bare Cu(111), surface Cu atom (bonded to 9 Cu, and to Al of the adsorbate; level with the adsorbate-free surface's top heavy atom; one of 2 alike) beside intact adsorbed AlMe2F, coverage 1.14 per nm² by PBEsol ΔSCF on r2SCAN+rVV10 geometries (remark: its lab check passed, but had no case like this) → Cu 2p3/2 core-level binding energy relative to E_F (calibrated against one experimental peak) 932.72 eV, Cu 2p3/2 binding energy shift relative to the substrate peak -0.09 eV